Compound  Case  Functional  Smallest bond length d(Zn–S) [angstrom]  Longest Zn–S bond length [angstrom]  Zn–Cl(ads) bond length [angstrom]
bare zinc-blende ZnS(110)  surface Zn atom (bonded to 3 S, and to Cl of the adsorbate; 0.3 Å below the adsorbate-free surface's top heavy atom) beside intact adsorbed HfCl4, surface coverage 0.82 nm⁻²  r2SCAN+rVV10  2.28  2.32  2.46